First-principles data

Compound  Space group  System  Method  Result
HgN2  C2/m  at 1 GPa  PBEsol  a 3.324 Å; unit-cell parameter b 5.424 Å; cell length c 6.982 Å; density ρ 6.053 g/cc; mean nearest-neighbour distance 1.795 Å; shortest Hg–neighbor distance in the first coordination shell 3.181 Å
Nb2WMoSe8  Pmm2  +0.75% uniaxial strain along [100]  r2SCAN+D3(BJ)  a 3.405 Å; unit-cell parameter b 12.90 Å; cell length c 5.840 Å; density ρ 7.104 g/cc; mean nearest-neighbour distance 2.560 Å; shortest Nb–neighbor distance in the first coordination shell 2.577 Å
In5GaNAs5  Cm  -  r2SCAN  a 21.38 Å; unit-cell parameter b 4.139 Å; cell length c 7.208 Å; density ρ 5.708 g/cc; mean nearest-neighbour distance 2.423 Å; β (conventional cell) 109.6 deg
PbHgS2  P3m1  at 2 GPa  r2SCAN  a 4.149 Å; cell length c 7.822 Å; density ρ 6.722 g/cc; mean nearest-neighbour distance 2.600 Å